When the gas-phase ion-pair formation e⁻ + MoCl5(OMe2) → MoCl5⁻ + Me2O⁺ + e⁻ is calculated with ωB97M-V//ωB97X-D3(BJ) (remark: not checked against measurements), the thermochemical threshold energy at 0 K is 6.01 eV.